Calculated properties

Crystal; Symmetry; Method; Remark; Result
La₂Fe₄Sb₅; Cm; r2SCAN meta-GGA; -; "per-atom electron population of the occupied Sb(5s) states 1.6; centroid of the occupied Sb 5s PDOS (E_F = 0) -9.68 eV; per-atom electron population of the occupied Sb(5p) states 3.6; centroid of the occupied Sb 5p PDOS (E_F = 0) -3.09 eV"
C12H17NO6; P21; r2SCAN+rVV10; -; theoretical bandgap 4.6 eV
AgGaPoSe; I2₁2₁2₁; r2SCAN+rVV10; -; "m_e*[100] 0.040 m_0; effective mass of electrons along the crystallographic c axis 0.045 m_0; effective electron mass in the b direction 0.066 m_0"
ScAgGa; P63/mmc; r2SCAN meta-GGA; -; "d_NN(Ag–Ga) 2.58 angstrom; d_NN(Sc–Ag) 3.03 angstrom"
Rb₂W₂O₃(O₂)₄·3H₂O; P1̄; r2SCAN meta-GGA; -; "per-atom electron population of the occupied H(1s) states 0.3; H 1s-band center vs. VBM (occupied states) -7.63 eV"
Cs₂CdH₂Br₆; C2/m; r2SCAN+rVV10; -; theoretical direct band gap 3.29 eV
Hf₂IrZn; P4/mmm; r2SCAN meta-GGA; -; average volume per atom 18 A^3/atom
Sc2Pd4GaSi; Amm2; r2SCAN meta-GGA; -; "plasma frequency 3.43 eV; v_F,rms 4.71 ×10⁵ m/s; ρ_0 × λ 21.0 ×10⁻¹⁶ Ω m²; min. plasma freq. 2.39 eV; maximum plasma energy ħω_p 4.61 eV; ρ × λ (best axis) 12.2 ×10⁻¹⁶ Ω m²"
K₃Cd₂SbO₆; C2/m; r2SCAN meta-GGA; -; "effective mass of holes at 2° to the a-axis 2.7 m_0; m_h* along b 4.8 m_0; hole effective mass at 2° from the normal to the ab plane 7.5 m_0"
K2PrIO6; Fm-3m; r2SCAN shifted to the HSE06 gap; 4f levels left out; "long-wavelength refractive index 1.81; electronic dielectric constant 3.28; n at 589 nm 1.84; constringence 43; direct-transition absorption onset at α = 1 × 10⁴ cm⁻¹ 5.25 eV; theoretical offset of the absorption onset above the band gap 1.02 eV"
Li₄LaBi₂; P4₂/mnm; r2SCAN meta-GGA; -; "magnitude of the La spin magnetic moment with spin-orbit coupling 0.17 μ_B; total spin magnetic moment with spin-orbit coupling 0.77 μB per formula unit"
NbPd₈Zn₂; C2/m; r2SCAN meta-GGA; -; "Zn quadrupolar coupling magnitude 5.60 MHz; highest Zn NQR frequency 1.66 MHz"
Na2CdPdF6; P21/c; r2SCAN shifted to the HSE06 gap; -; "direct-transition absorption onset at α = 1 × 10⁴ cm⁻¹ 3.88 eV; theoretical offset of the absorption onset above the band gap 0.01 eV; direct-transition absorption onset at α = 10 × 10⁴ cm⁻¹ 5.67 eV; optical absorption coefficient for vertical transitions at a wavelength of 589 nm 0.00 per μm; ideal solar cell efficiency for a 0.5 μm thick absorber with direct absorption only 0.1 %"
KCuSeBr₆; C2; r2SCAN+rVV10; -; "electron density-of-states effective mass 3.4 m_0; conduction band effective density of states N_c at 300 K 1.6e+20 per cm³; energy separation between the two lowest conduction bands 0.14 eV; m_h* 12 m_0; effective hole mass for density of states calculations 14 m_0; valence-band effective DOS at 300 K 1.3e+21 per cm³"
ZnBeS₂; I4̄2d; r2SCAN shifted to the HSE06 gap; -; "n_⊥c (λ = 589 nm) 2.35; refractive index at 589 nm for light polarized along c 2.32"
GdVO2(SeO3)2; P21/m; r2SCAN meta-GGA; -; "per-atom electron population of the occupied Gd(5d) states 1.1; Gd 5d-band center vs. VBM (occupied states) -3.47 eV; per-atom electron population of the occupied Gd(4f) states 7.1; Gd 4f-band center vs. VBM (occupied states) -2.77 eV; per-atom electron population of the occupied V(3d) states 2.9; V 3d-band center vs. VBM (occupied states) -3.49 eV"